DFT results

Q: What does LAK on r²SCAN geometries give for an O atom (bonded to 2 In, 1 Ga and 1 Zn; 3.19 Å from the defect) at an O vacancy holding two H (charge 0; as two H on metals; the missing O was bonded to 3 In and 1 Zn; nearest metals In at 2.1 Å, In at 2.3 Å, Zn at 2.3 Å, In at 2.4 Å and Zn at 2.9 Å) in am-InGaZnO4 (remark: such values missed their lab check; a learned potential made the glass; includes a lasting rearrangement of the glass)?
A: The quadrupole coupling C_Q of ¹⁷O is -2.60 MHz.